Computed values

When WIn2PO8 (Cmmm) is calculated with DFT (PBEsol), the heat of formation is -1.77 eV/atom.
We ran DFT (PBEsol) on PtPdSn (C2/m) and found that its heat of formation is -0.45 eV/atom.
We ran hybrid DFT (HSE06) on MgGeP2 (I-42d) (remark: doubtful: it includes the strain energy of another functional's geometry) and found that its heat of formation is -0.38 eV/atom.
When In3Al2As3P2 (R3m) is calculated with DFT (PBEsol), the heat of formation is -0.29 eV/atom.
When Ta4GaZnC2 (P-6m2) is calculated with WC (remark: doubtful: it includes the strain energy of another functional's geometry), the heat of formation is -0.51 eV/atom.
We ran PBEsol+SOC on Mg3Hg3Se5Te (P3m1) (remark: doubtful: it includes the strain energy of another functional's geometry) and found that its heat of formation is -0.68 eV/atom.
We ran DFT (r2SCAN) on Fr2K2OBr2 (I4/mmm) and found that its heat of formation is -1.69 eV/atom.
We ran DFT (PBEsol) on K2CoF2Br2 (C2/m) and found that its heat of formation is -1.78 eV/atom.
When Sn3GeS2Se6 (P3m1) is calculated with r2SCAN+D3(BJ), the heat of formation is -0.39 eV/atom.
When KRbLi2S2 (P4mm) is calculated with PET-MAD-S 1.6 (machine-learned potential), the heat of formation is -1.43 eV/atom.
We ran SCAN on Li2Mg2SbBi (P4mm) and found that its heat of formation is -0.48 eV/atom.
We ran r2SCAN+rVV10 on Ca3Mn2O5 (Immm) and found that its heat of formation is -2.72 eV/atom.
When SrMgO4 (C2) is calculated with WC, the heat of formation is -1.86 eV/atom.
We ran SevenNet-l3i5 (machine-learned potential) on Cd2MgS2Te (I-4m2) and found that its heat of formation is -0.80 eV/atom.
When Na2LaBiTeS3 (Pm) is calculated with optB88-vdW, the heat of formation is -1.36 eV/atom.
We ran PET-OMat-S (machine-learned potential) on SrTbZn2Ga2 (P-3m1) and found that its heat of formation is -0.51 eV/atom.
We ran DFT (r2SCAN) on K2PI5 (I4mm) and found that its heat of formation is -0.98 eV/atom.
When AuAlTe2 (I-42d) is calculated with optB88-vdW, the heat of formation is -0.27 eV/atom.
When RbCs2OCl (P4/mbm) is calculated with MACE-MPA-0+D3(BJ) (machine-learned potential), the heat of formation is -1.52 eV/atom.
When GdSiO (C2/m) is calculated with SevenNet-l3i5 (machine-learned potential), the heat of formation is -2.21 eV/atom.
When Ti2Cd (I4/mmm) is calculated with DFT (PBEsol), the heat of formation is -0.10 eV/atom.
We ran SCAN on ScAl2B2N5 (Imm2) (remark: doubtful: it includes the strain energy of another functional's geometry) and found that its heat of formation is -1.21 eV/atom.
We ran RPA@r2SCAN on Si6GeC5 (P31m) and found that its heat of formation is -0.06 eV/atom.
We ran rev-vdW-DF2 on Ru3CN2 (Amm2) and found that its heat of formation is 0.58 eV/atom.